Computed values

- the gas-phase dissociative electron attachment e⁻ + Nb(OH)3 → Nb(OH)2 + OH⁻: r2SCAN-D4//ωB97X-D3(BJ) (remark: not checked against measurements; a ground state's spin is unsure) thermodynamic threshold (T = 0 K) 2.61 eV
- the transition state of the gas-phase protolysis NbCl5 + CH3OH → Nb(CH3O)Cl4 + HCl, singlet path: ωB97X-D3(BJ) imaginary-mode wavenumber (magnitude) 758 cm^-1, net Hirshfeld charge on the first reactant moiety -0.03 e